First-principles data

r²SCAN predicts that trigonal Pb6Sc7Hf8N12 [P-3m1] has a net magnetic moment μ of 0.00 μB per atom.